Calculated properties

Q: What does TPSSh give for 2H-barium nickel trioxide [P63/mmc, no. 194] (+2% isotropic strain within the (11-20) plane)?
A: The calculated energy gap is 2.52 eV.